First-principles data

We ran r²SCAN+rVV10 on rhombohedral HfCa2N2 (R-3m, rhombohedral) and found that its V/N is 16.8 A^3/atom.
We ran r²SCANh on AgSc31Se32S16 (P-1) and found that its net magnetization is 0.00 Bohr magnetons per atom.